DFT results

2D SnTe (monolayer, SnS prototype), at +4% biaxial strain, uniform polarization reversal at fixed lattice, at the transition state; r2SCAN+rVV10 (remark: not checked against measurements); shortest Sn-Te distance (Sn with 5 neighbors): 2.88 Å; longest Sn-Te distance (Sn with 5 neighbors): 3.68 Å